First-principles data

According to v2-sregTM, AsGaPt<sub>5</sub> (P4/mmm, No. 123) has a density of states within about 0.4 eV of the Fermi energy of 0.226 states/eV per atom. At the optB88-vdW level, a substitutional tin impurity at the aluminum site (site 2 of 4) in Al<sub>4</sub>Cu<sub>3</sub>Ti<sub>7</sub> (P4mm, No. 99) (25% Sn) shows a density of states within about 0.4 eV of the Fermi energy of 1.023 states/eV per atom. At the LDA level, AgCo (P-3m1, No. 164) shows a density of states within about 0.4 eV of the Fermi energy of 0.997 states/eV per atom, a spin polarization near the Fermi level of -66.36 % and a maximum spin magnetic moment on a single atom of 1.658 μB. At the LDA level, C substituting for O (site 3 of 4) in BaNb7O9 (P4/mmm) (11.1% C) shows a density of states within about 0.4 eV of the Fermi energy of 0.333 states/eV per atom. According to vdW-DF-C09, a substitutional iridium impurity at the ruthenium site in NiRuW<sub>2</sub> (P4/mmm, No. 123) (1 in 8) has a density of states within about 0.4 eV of the Fermi energy of 0.601 states/eV per atom. At the optB88-vdW level, a substitutional gallium impurity at the boron site in tetragonal BCr<sub>2</sub> (1 in 8) shows a density of states within about 0.4 eV of the Fermi energy of 0.901 states/eV per atom. According to LDA, Ag substituting for Au (next to 12 Au) in PdAu7 (Fm-3m) (14.3% Ag) has a density of states within about 0.4 eV of the Fermi energy of 0.322 states/eV per atom. At the PBEsol level, a neutral sulfur antisite on the selenium site (site 2 of 5) in a sheet of Mo<sub>2</sub>NbSSe<sub>5</sub> (27-atom cell) shows a density of states within about 0.4 eV of the Fermi energy of 0.399 states/eV per atom.